DFT results

Formula, Symmetry, System, Theory, Remark, Electron effective mass [m₀], experiment
SiSbAsO₇, No. 173, -, PBE, -, 0.50, -
ZrO2, Pca21, -, PBE, doubtful, 1.99, -
LiInSeTe, I212121, -, PBE, -, 0.21, -
In₃Al₄P₃As₄, No. 160, under 1.5 GPa pressure, PBEsol, -, 0.36, -
Si3GeO8, R-3, -1.5% biaxial strain in the (0001) plane, PBEsol, -, 0.39, -
AlYO₃, No. 156, -, MS2, -, 0.38, -
InScN₂, No. 115, -, LDA, -, 0.27, -
HfSnSi₂O₈, No. 6, -, PBEsol, -, 0.47, -
CuV2O6, C2/m, -, PBE, doubtful, 5.69, -
TlAlPAs, No. 160, -, PBEsol+D3, -, 0.03, -
Ga2AlP3, I-4m2, -, r2SCAN+D3(BJ), doubtful, 0.37, -
CdI₂, -, "2D sheet, in-plane ε_xx = ε_yy = +1%", GLLB-SC, -, 0.50, -
BaSrZr₂O₆, No. 38, "under uniaxial strain of +1% in the [001] direction, other dimensions fixed", PBEsol, -, 0.54, -
Na₂Li₃F₅, No. 139, biaxially strained by -1.5% in the (001) plane, PBE, -, 0.76, -
Sn6MgZnO8, -, sheet, r2SCAN, doubtful, 0.81, -
Cu₂LiScF₆, No. 225, under 6 GPa pressure, r2SCAN, -, 0.50, -
SnSiGe₂, No. 122, biaxially strained by -1.5% in the (001) plane, r2SCAN, -, 0.13, -
B1 TlCl, -, -, PBE, -, 0.37, "TlCl (phase not stated): electron mass = 0.551 m_e (polaron mass, at 5 K or lower, cyclotron resonance)"
KLiTa2O6, R3, -, PBE, -, 0.67, -
Pb₂ZrSnSe₆, No. 8, under +0.75% shear between [100] and [010], PBE, -, 0.59, -
InGaO₃, No. 161, uniaxial strain ε = +3% along [0001], PBE+D3, -, 0.18, -
SnGeC₆, No. 111, -, PBEsol, -, 0.49, -
GeO, No. 62, -, optB88-vdW, doubtful, 0.42, -
GeC7, P-43m, -, LDA, -, 0.44, -
Li2TaVO6, P4/m, -, BLYP+U, doubtful, 0.62, -
TiO₂-II, No. 60, uniaxial strain ε = -3% along [010], r2SCAN, doubtful, 2.03, "unstrained TiO2 (anatase, I41/amd): electron mass = 1 m_e (approximate)"
Ca₂SrP₂O₈, No. 166, "under uniaxial strain of +3.6% in the [0001] direction, other dimensions fixed", vdW-DF-cx, -, 1.67, -
arsenopyrite FeAsS, -, under +4.5% shear between [100] and [010], PBE, -, 2.84, -
RbBiF₄, No. 166, -, r2SCAN, doubtful, 1.30, -
Ba₃SrTa₂O₉, No. 194, biaxially strained by -1.6% in the (10-10) plane, r2SCAN, -, 1.28, -
HfZrGe₂O₈, No. 82, -, revTPSS, -, 0.76, -
NaZnCO3F, P-6m2, at 2 GPa, mBJ, -, 0.57, -